Calculated properties

Formula, Symmetry, Case, Theory, Remark, Result
(110)-oriented ZrIrCoZn surface, "F4̄3m, No. 216", 4.3 Å slab, MS-PBEl, -, DOS within ~0.2 eV of E_F 0.772 states/eV per atom
(112̄0)-oriented CaCu₃ surface, "R3̄m, No. 166", 8.2 Å slab, MVS, doubtful, DOS within ~0.2 eV of E_F 0.463 states/eV per atom
(110)-oriented Pd₄Te surface, "P4̄2₁c, No. 114", 3.8 Å slab, HISS, -, DOS within ~0.2 eV of E_F 0.425 states/eV per atom
(010)-oriented AgCuGeSe₃ surface, "Cc, No. 9", 6.0 Å slab, HSE06 hybrid DFT, -, computed VBM–CBM gap 0.24 eV
Mg₂TiIr₅B₂, "P4/mbm, No. 127", "Nb atom occupying a Ti lattice site, 1 of 4 replaced", r2SCAN+SOC, doubtful: it includes the strain energy of another functional's geometry, substitutional energy 1.04 eV
ordered Ir₂Si₀.₇₅Ge₀.₂₅, "Pm, No. 6", -, MACE-MPA-0 (machine-learned potential), -, transverse elastic wave velocity in the polycrystal 2.418 km/s; elastic-constant Debye temperature T_D 338.0 K
BaMgBiH, "P3m1, No. 156", -, r2SCAN meta-GGA, -, conduction-band effective mass 0.25 m0
YFeF6, Fm-3m, "(001) surface, 8.2 Å film", HSE06 hybrid DFT, -, conduction band minimum below the vacuum level 5.16 eV
(100)-oriented Ba₄PBiO surface, "I4mm, No. 107", 12.8 Å slab, r2SCAN meta-GGA, -, computed VBM–CBM gap 0.00 eV
Hf₂MoZn₂, "Cmmm, No. 65", "Ti atom occupying a Mo lattice site, 1 of 7 replaced", r2SCAN+SOC, -, DOS within ~0.4 eV of E_F 0.716 states/eV per atom
AuCu₅Sn₄Bi₂, "P3m1, No. 156", "neutral Sn monovacancy (site 3 of 4), 36-atom simulation cell", r2SCAN meta-GGA, -, average nearest-neighbor outward relaxation at the defect site 0.058 Å; maximum displacement of a host atom from its unrelaxed position 0.091 Å
TiPtCuAl, "F4̄3m, No. 216", "neutral Al-on-Pt antisite defect, 32-atom simulation cell, with respect to the elemental phases", DFT (PBEsol), -, energy of formation 2.31 eV
Ba₂MgAs₂, "Cmc2₁, No. 36", "Cs atom occupying a Ba lattice site (7-fold site), 1 of 12 replaced", HSE06 hybrid DFT, -, substitutional energy 3.11 eV
TaNb5As2P4, Cm, -, r2SCAN+D3(BJ), -, DOS within ~0.4 eV of E_F 0.213 states/eV per atom
NaAg₃Te₄O₁₄, "C2/m, No. 12", -, SevenNet-0 (machine-learned potential), -, bulk modulus B_0 101 GPa
La₄GaSn₃, "Pmm2, No. 25", "Si atom occupying a Ga lattice site, 1 of 4 replaced", r2SCAN meta-GGA, -, substitutional energy 0.01 eV